First-principles data

At the r2SCAN+SOC level, C9H24CoNP2S (P-1) shows a hole-band spin splitting of 0.00 meV, a spin-splitting parameter α of the valence band of 0.00 eV Å, an energy separation of the spin-split conduction bands of 0.00 meV and a linear spin-splitting coefficient of the conduction band of 0.00 eV Å. At the r2SCAN+rVV10 shifted to the HSE06 gap level, C16H13BrO4 (P-1) shows a long-wavelength limit of the optical refractive index n∞ of 1.81, an electronic part of the relative permittivity (εel) of 3.28, a refractive index n (λ = 589 nm) of 1.87, a Δn(λ → ∞) of 0.361, a 589 nm birefringence of 0.431 and an Abbe number (νd) of 18. At the HSE level, Ba2SrZn2P4 (C2/m) shows a calculated electronic band gap of 0.48 eV. At the r²SCAN level, La2Rh2Pd4B (P4/mmm) (remark: metallic, and in good metals electrons carry most of the heat) shows a B/G of 2.70, a vl of 4.57 km/s, a shear wave velocity of 2.28 km/s, a Debye sound velocity vD of 2.55 km/s, a Debye temperature of 296 K and a minimum lattice thermal conductivity κ_min of 0.77 W m-1 K-1. According to r2SCAN+rVV10, Hg5Te4Se (R3m) has a reflectivity (450 nm) of 32 %, a reflectivity (550 nm) of 38 %, a reflectivity (633 nm) of 40 % and a reflectivity (650 nm) of 40 %. According to r²SCAN, Y2ScIn (P4/mmm) has a ħω_p (intraband, unscreened) of 2.68 eV, a lowest-energy plasmon of 12.69 eV, a LSPR quality factor −ε′/ε″ (λ = 633 nm) of 0.45, a solar absorptance αs (opaque) of 43 %, a light transmittance τv of a 10 nm layer of 38 % and a bandwidth of hyperbolic dispersion of 0.00 eV. According to r2SCAN+rVV10, KThSb2Se6 (P2_1/c) has a smallest selenium–selenium separation d_min of 2.51 Å, a minimum antimony–selenium bond distance d_min of 2.63 Å, a minimum thorium–selenium bond distance d_min of 2.97 Å and a minimum potassium–selenium bond distance d_min of 3.25 Å. According to r2SCAN+rVV10, C32H30Ag2N4O8 (P-1) has an average atomic basin volume of silver from Bader analysis of 22.9 Å³, an average atomic basin volume of carbon from Bader analysis of 9.9 Å³, an average atomic basin volume of oxygen from Bader analysis of 17.3 Å³, an average atomic basin volume of nitrogen from Bader analysis of 12.8 Å³ and an average atomic basin volume of hydrogen from Bader analysis of 4.6 Å³. At the r²SCAN level, La3Cu2In4 (C2/m) shows a net magnetization of 0.07 μB/atom. According to r²SCAN, YZr2Rh2 (I4/mmm) has an average atomic basin volume of yttrium from Bader analysis of 18.1 Å³, an average atomic basin volume of zirconium from Bader analysis of 16.2 Å³ and an average atomic basin volume of rhodium from Bader analysis of 29.4 Å³. At the r²SCAN level, MgNi6As3P (P-6m2) shows a L* (CIELAB colour) of 73, a CIELAB red-green coordinate a* of 3, a b* of 4 and a C* (CIELAB color) of 5. At the r2SCAN+U level, Na2FeCl2F4 (C2/m) shows a mean atomic volume of 16.1 Å^3/atom. According to r²SCAN, CsRu2O8 (R-3m) has a real part of the dielectric constant at a wavelength of 633 nm of 5.1 and an Im(ε) at 633 nm of 0.01. According to r²SCAN, Hf2Zn3Ga (Pmm2) has a number of electrons in occupied 5d states per Hf atom of 3.6, an EF-referenced center of mass of the occupied Hf 5d partial DOS of -2.15 eV, a number of electrons in occupied 3d states per Zn atom of 9.9, an EF-referenced center of mass of the occupied Zn 3d partial DOS of -7.48 eV, a number of electrons in occupied 4s states per Ga atom of 1.2 and an EF-referenced center of mass of the occupied Ga 4s partial DOS of -7.28 eV. According to r2SCAN+rVV10, CsLuS2 (P6_3/mmc) has a C11 of 90.1 GPa, a C12 of 29.0 GPa, a C13 of 27.1 GPa, a C33 of 104 GPa and a C44 of 28.7 GPa. According to r2SCAN+rVV10, Na3PaPu2Se6 (C2/m) has a number of electrons in occupied 4p states per Se atom of 4.6 and an EF-referenced center of mass of the occupied Se 4p partial DOS of -3.65 eV.